DFT results

Crystal; Case; Method; Remark; Magnitude of the difference between its faces' vacuum levels [eV]
unsupported (100) nanosheet comprising 6 cationic layers of antipolar Pbca-Hf0.5Zr0.5O2; indexed on a 10.0 × 5.2 × 5.1 Å cell, Hf and Zr in alternate planes, with 2 HF taken up on each face per 27 Å² cell; r2SCAN+rVV10; "not checked against measurements; sensitive to the arrangement of H"; 0.00